* hydrogen-terminated silicon (110) with one Si-H bond per top-layer atom, etch step (*Si)(*SiH)2SiH + H2O(g) → (*Si)(*SiH)2Si(OH) + H2(g) (H2O replacing H), 1.25 nm² supercell: transition-state theory on HSE06-D3(BJ)//r2SCAN+rVV10 with a ωB97M-V cluster correction (remark: r2SCAN+rVV10 missed its lab check on barriers) decadic logarithm of the barrier-crossing frequency per vacant site in s⁻¹ from the gas at 1 Torr and 25 °C -23.3, decadic logarithm of the barrier-crossing frequency per vacant site in s⁻¹ from the gas at 1 Torr and 250 °C -12.4, decadic logarithm of the barrier-crossing frequency per vacant site in s⁻¹ from the gas at 1 Torr and 600 °C -6.4, log10(k/s⁻¹) for barrier crossing from the adsorbed state at 25 °C -17.0
* α-cristobalite SiO2(101) with 4.9 single silanols per nm², etch step (*O)3SiF + CH2F2(g) → (*O)2SiF2 + *OCH2F (CH2F2 breaking the Si-O back bond), 1.63 nm² cell: transition-state theory on r2SCAN+rVV10 (remark: this method missed its lab check on barriers) common logarithm of the reaction frequency per free site in s⁻¹ at 25 °C, gas supplied at 1 Torr -36.4, common logarithm of the reaction frequency per free site in s⁻¹ at 250 °C, gas supplied at 1 Torr -20.2, common logarithm of the reaction frequency per free site in s⁻¹ at 600 °C, gas supplied at 1 Torr -11.2, log10(k/s⁻¹) from the adsorbed state at 25 °C -31.8, log10(k/s⁻¹) from the adsorbed state at 250 °C -13.2, log10(k/s⁻¹) from the adsorbed state at 600 °C -3.2